DFT results

chlorinated rutile TiO2(110), with 2.6 terminal Cl and 2.6 bridging Cl per nm², surface Ti atom (bonded to 5 O, and to S of the adsorbate; 2.6 Å below the adsorbate-free surface's top heavy atom) beside intact adsorbed EtSH, surface concentration Γ = 0.87 nm⁻² by r2SCAN on r2SCAN+rVV10 geometries -> net Bader charge of the titanium atom in the ground state 2.28 e
amorphous HfO2 with 6.7 OH per nm², Ti atom (in C9H21O3Ti; bonded to 3 O, and to 2 O of the surface) of the adsorbed product of the step O-H* + Ti(OiPr)4 → O-Ti(OiPr)3* + iPrOH, coverage 0.84 per nm² by r2SCAN on r2SCAN+rVV10 geometries (remark: one small patch, and a learned potential made the glass; the product may have lower forms) -> net Bader charge of the titanium atom in the ground state 2.25 e, net Bader charge of the core-ionized titanium atom, core-hole charge included 2.04 e, number of electrons gained by the adsorbate on core-hole formation from Bader analysis, which overestimates the charge transfer 0.50
Ni₂Si (dinickel silicide) [Pnma, #62], additional atom of titanium, occupying a Ni site after displacing its Ni atom by r²SCAN -> q_Bader(Ti) 1.44 e, local magnetic moment on Ti 0 μB, relaxation volume 24.8 Å^3, shortest Ti-Si interatomic distance 2.52 Å, shortest Ti-Ni interatomic distance 2.59 Å
bare C54-TiSi2(001), surface Ti atom (bonded to 8 Si, and to 5 C of the adsorbate; 0.4 Å above the adsorbate-free surface's top heavy atom) beside intact adsorbed HfCp(NMe2)3, coverage 0.64 per nm² by r2SCAN on r2SCAN+rVV10 geometries (remark: the thin slab distorts; the surface is metastable, as it has a lower form; partly dissociated, with a bond stretched by over 18%; at best metastable, as a reacted form is lower) -> net Bader charge of the titanium atom in the ground state 1.38 e, net Bader charge of the core-ionized titanium atom, core-hole charge included 0.98 e